* amorphous Ga-Zn oxide (Ga:Zn = 1:1), O atom (neighbours Ga at 1.81 Å (which has 4 O), Zn at 1.89 Å (4 O), Zn at 1.90 Å (4 O)), defect-free, quenched sample 3, 1 eV broadening, energy scale calibrated to ZnO's measured peak: r²SCAN with half a core hole (remark: not checked against measurements; a learned potential made the glass) σ_peak (O K-edge absorption, 1st of 2 peaks) 1.27 Mb, peak absorption cross section at the oxygen K edge (2nd peak out of 2) 0.95 Mb